Computed values

SmMn2O5 in Pbam | r2SCAN+U (remark: 4f moments left out) | net magnetic moment: 0.00 μB/atom